DFT results

formula; space group; theory; atomic volume [A^3/atom]
BaRhIrSn2; I-4m2; PET-OMat-S (machine-learned potential); 24.7
Al2BAs3; Imm2; r²SCAN; 19.6
Ag8Sn; I4/mmm; PBEsol; 17.3
Fe2CoNi2; R-3m; PET-OMat-S (machine-learned potential); 11.1